Simulation summary

[r2SCAN with HSE06 band edges] Cu₂Se₃Si in Cc, #9, Cuᵢ center, growth conditions most conducive to defect formation (remark: further charges may be stable): formation energy with Fermi level in mid gap = 1.32 eV
[r²SCAN] Au₂RhZn₃ in P4/mmm, #123, (001) facet, a half-occupied layer of Zn termination above Au, Zn and Rh: tensile surface stress averaged over directions = 0.0 N/m
[r2SCAN+rVV10 with HSE06 band edges] In₃Sc₂Se₆Y in C2/m, #12, Va_Sc center, growth conditions most conducive to defect formation: formation energy with Fermi level in mid gap = -0.62 eV
[HSE06] 2H-MoS₂, (Va_S–Va_S) defect complex: binding energy (positive if they attract) (v_S(0) + v_S(0) → v_S–v_S(0)) = 0.01 eV, binding energy (positive if they attract) (v_S(-1) + v_S(0) → v_S–v_S(-1)) = 0.09 eV
[r2SCAN+rVV10 with HSE06 band edges] Na3DyCl6 in P21/c, Hf on Dy's site (remark: further charges may be stable; 4f levels left out): transition level above valence band (+1/0) = 4.89 eV, transition level below conduction band (+1/0) = 1.88 eV, transition level above valence band (0/-1) = 6.06 eV, transition level below conduction band (0/-1) = 0.70 eV
[r²SCAN] O₂₁P₆Ta₂Zn in P2₁/c, #14, Va_P× center, Wyckoff position 4e at (0.18, 0.6, 0.34), P-rich limit: unrelaxed formation energy = 16.18 eV, change of net moment = 1 μB
[HSE06] CaYCuTeSe2 in Cmcm, interstitial H: transition level above valence band (+1/-1) = 0.86 eV, transition level below conduction band (+1/-1) = 0.60 eV
[r2SCAN with HSE06 band edges] Cu₂GaO₄Sc in P3̄m1, #164, Sc_Ga center, growth conditions most conducive to defect formation: formation energy with Fermi level at valence band top (charge 0) = 0.01 eV
[HSE06] H₄NaO₈PS in P2₁, #4: calculated layer band gap = 7.26 eV
[r²SCAN] zinc-blende GaSb, (Ga_Sb–Si_Sb) defect complex: lowest energy found relative to the nearest pair (charge -3, 6.13 Å apart) = -0.13 eV
[r²SCAN] Hf3GeO8 in P-43m, (100) surface, ending in 2 O over 2 Hf, from the bulk band edges: electron affinity = 3.22 eV
[r²SCAN] CaIr3Si7 in R-3c, dilute Co solute (remark: it replaces Ir): heat of solution at saturation = 0.57 eV, change of volume = -6.0 Å³ per solute atom
[r2SCAN with HSE06 band edges] Al₄C₂SSe in I4̄, #82, Va_Al center: emission width at 300 K (electron capture at charge +2) = 0.41 eV
[r2SCAN with HSE06 band edges] AgS₃Ta in Cmcm, #63, vanadium dopant on a Ta site, growth conditions most conducive to defect formation: formation energy with Fermi level at valence band top (charge +2) = 1.86 eV, formation energy with Fermi level at valence band top (charge +1) = 1.50 eV, formation energy with Fermi level at valence band top (charge 0) = 1.27 eV, formation energy with Fermi level at valence band top (charge -1) = 1.49 eV, formation energy with Fermi level at valence band top (charge -2) = 2.86 eV
[HSE06] CuAu-I ordered As₂GaIn, (Be_Ga–Zn_Ga) defect complex, alloy with ordered site occupancy: net spin moment (charge -2) = 0 μB
[r²SCAN] As₂Be in C2/c, #15, (110) facet, 2 As termination above BeAs: surface energy = 0.86 J/m²